Computed values

* (100) surface of Si0.5Ge0.5 in the 2×1 reconstruction with one F at each end of every dimer, etch step F2(g) → F (on a further Si) + F (on the site's own Si), with the surface's Ge-Si and Si-Ge parted (the first reaction of F2 near the Si-Si back bond of (*Ge)(*Si)SiF2; once the site has reacted with 1 F2), at a site with one Si that starts bonded to F at 1.59, F at 1.59, Si at 2.34 and Ge at 2.38 Å, 1.22 nm² cell: r2SCAN+rVV10 (remark: one random arrangement of the alloy; the saddle may be that of another motion) TS bond distance of the F–F bond cleaved in the reaction 1.42 Å